Simulation summary

crystal & space group & method & result \\
\hline
Co1 La2 Sn1 Y1 & P4/mmm & DFT-r2SCAN & permittivity at 633 nm (ε1) 2.7; permittivity at 633 nm (ε2) 17 \\
K3 Sb2 Te6 Y1 & C2/m & r2SCAN+rVV10 & volume 35.1 Å³/atom \\
Bi1 Cu1 Gd1 O4 & I4mm & r2SCAN+U+rVV10 & field gradient Vzz (Gd) -5.28 ×10²¹ V/m²; field gradient's asymmetry (Gd) 0.02; quadrupole coupling size (Gd) 162 MHz; highest NQR line (Gd) 81.1 MHz; field gradient Vzz (Bi) -11.1 ×10²¹ V/m²; field gradient's asymmetry (Bi) 0.00 \\
calcium chromate(V) & C2 & r2SCAN+U & other spins edge below the valence band top 2.12 eV; other spins edge above the conduction band bottom 0.92 eV \\
Ga1 Ir3 La3 & Cmcm & DFT-r2SCAN & mean Bader basin volume (La) 21.7 Å³; mean Bader basin volume (Ir) 25.9 Å³; mean Bader basin volume (Ga) 16.9 Å³ \\
Ga1 S1 Zr1 & P4/nmm & DFT-r2SCAN & quadrupole coupling size (Zr) 3.08 MHz; highest NQR line (Zr) 0.923 MHz; field gradient Vzz (S) -2.87 ×10²¹ V/m²; field gradient's asymmetry (S) 0.00; quadrupole coupling size (S) 4.81 MHz; highest NQR line (S) 2.41 MHz \\
PdAgAuSn2 & P4/nmm & DFT-r2SCAN & interband ε2 (3 eV) 9.0; interband ε2 (5 eV) 4.9 \\
La1 Na5 O16 W4 & I4$_{1}$/a & DFT-r2SCAN & electron mass (in the ab plane) 6.1 m_e; electron mass (along c) 10 m_e \\
Sc9 Se2 & Cmc2$_{1}$ & DFT-r2SCAN & nearest neighbours (Sc–Se) 2.78 Å; nearest neighbours (Sc–Sc) 2.95 Å \\
K2TiSb2S6 & C2/m & r2SCAN+rVV10 & electron mass (along a) 1.8 m_e; electron mass (along b) 3.2 m_e; electron mass (normal to the ab plane) 30 m_e \\
MgNiRh2 & P4/mmm & DFT-r2SCAN & reflectance (450 nm) 64 %; reflectance (550 nm) 66 %; reflectance (633 nm) 69 %; reflectance (650 nm) 70 % \\
Mg2HfNi9 & R-3m & DFT-r2SCAN & states at the Fermi level 0.74 per eV per atom \\